First-principles data

- α-cristobalite SiO2(101) surface with 4.9 single silanols/nm², etch step (*CH2)Si(CH3)3 + HF(g) → *CH3 + SiF(CH3)3(g) (HF breaking the last Si-C back bond), in-plane cell area of 1.63 nm²: r2SCAN+rVV10 (remark: charges from the smooth valence density) partial charge (Bader) on the reacting carbon at the transition state -0.85 e, partial charge (Bader) on the reacting silicon at the transition state 2.72 e, partial charge (Bader) on the reacting fluorine at the transition state -0.81 e, partial charge (Bader) on the reacting hydrogen at the transition state 0.04 e
- diamond(100)-(2×1):H, one H on each dimer atom, etch step Cl2(g) → 2 Cl (near the surface, with no covalent bond to it), with none of the surface's bonds parted (the first reaction of Cl2 near the C-C dimer bond of (*C)2(*CH)CH), cell area 1.01 nm²: r2SCAN+rVV10 (remark: its electronic state is in doubt) QTAIM charge of the reacting C atom in the transition state 0.00 e